Compound & Space group & System & Method & Remark & Result \\
\hline
silicon carbide & P6$_3$mc, #186 & Si primary knock-on atom (PKA), one simulation of a 67.5 eV primary knock-on atom with 4 bonds to C on one of the crystallographically distinct 4H sites, supercell of 192 atoms at 0 K, launched in the [0.71 0.07 -0.78 1] direction, 22° from head-on to a bonded atom, along a line missing the carbon atom 1.8 Å ahead by 0.7 Å & r2SCAN molecular dynamics & - & potential energy increase ΔU with respect to the ideal lattice after 3.67 fs 12.66 eV; potential energy increase ΔU with respect to the ideal lattice after 5.32 fs 19.64 eV; potential energy increase ΔU with respect to the ideal lattice after 7.17 fs 15.87 eV; potential energy increase ΔU with respect to the ideal lattice after 11.22 fs 19.91 eV; potential energy increase ΔU with respect to the ideal lattice after 16.64 fs 31.59 eV; potential energy increase ΔU with respect to the ideal lattice after 24.56 fs 35.20 eV \\
diamond cubic Si & Fd-3m & interstitial Ru, charge +1, spin 1/2, about D2d symmetry, nucleus: Ru with 10 Si at 2.44 to 2.77 Å, part of the defect and with the most spin & HSE06 & transition-metal guests' couplings missed their lab check; the orbital term is left out, and may be large & ¹⁰¹Ru HFC tensor eigenvalue with the smallest absolute value 15.6 MHz; A(¹⁰¹Ru) principal component of intermediate magnitude 74.3 MHz; ¹⁰¹Ru A-tensor eigenvalue with the largest absolute value 74.3 MHz; core-polarization part of the isotropic ¹⁰¹Ru hyperfine coupling 15.1 MHz \\